{"formula": "Ca2LaAg2Ge2", "sg": "R-3m", "case": "(11-20) surface, 11.4 Å film", "xc": "PET-OMat-S (machine-learned potential)", "γ_surf [J/m^2]": 0.77}
{"formula": "(100) BCaNPd surface", "sg": "P4/nmm", "case": "9.3 Å thick film", "xc": "r2SCAN", "γ_surf [J/m^2]": 1.34}